anation of [Ru(H$_2$O)$_6$]³⁺ by C$_6$H$_4$N$_3$⁻ in aqueous medium to yield [Ru(C$_6$H$_5$N$_3$)(OH)(H$_2$O)$_4$]²⁺ and H$_2$O, ligand, in any protonation state: benzotriazole / r2SCAN-D4/SMD//B3LYP-D4 with 12 explicit outer waters (remark: the same calculation in ωB97M-V/SMD missed its lab check; the method's mean absolute error on like measurements is 1.9 log units) / decadic logarithm of the complexation constant at 25 °C 15.9
hexagonal GaN, Si$_\text{N}$ defect, total spin moment of 1 μB in the +2 charge state and 2 μB in the +1 charge state, with a metastable structure in the +2 charge state / DD-r2SCAN + one-dimensional multiphonon theory with HSE06 coupling (remark: one charge is never the lowest (negative U); the same atoms are lower as another defect; the carrier changes its orbital on the way; from an extrapolated curve; other routes probably dominate; such values missed their lab check badly, and real capture can be far faster) / direct MPE hole capture cross section at 300 K (initial charge +1) 1.7e-19 cm²
AlN(10$\bar{1}$0) with one NH$_2$ on each surface Al atom and one H on each surface N atom, C atom (in C3H9AlNO; bonded to 3 H and C; one of 2 alike) of the adsorbed product of the step N-AlMe(OiPr)* + NH3 → N-Al(NH2)(OiPr)* + CH4 (earlier: AlMe2(OiPr) monomer binds at N-H and loses Me as CH4), surface concentration Γ = 1.08 nm⁻² / r2SCAN ΔSCF on r2SCAN+rVV10 geometries (remark: its lab check passed, but had no case like this; the product may have lower forms) / binding energy E$_b$ of the carbon 1s level with respect to the vacuum level of the surface without adsorbates (calibrated to one measured line) 289.37 eV
hexagonal-phase La$_2$O$_3$(0001) hydroxylated to 10.0 OH groups/nm², reaction HfCl4 → HfCl3* + Cl*, 1.20 nm² surface unit cell / optB88-vdW//r2SCAN+rVV10 (remark: not checked against measurements; other bonds change too; the slab has a lower form; the surface has many forms, and lower ones may exist) / reaction energy to the adsorbed products, relative to the separated reactants -3.84 eV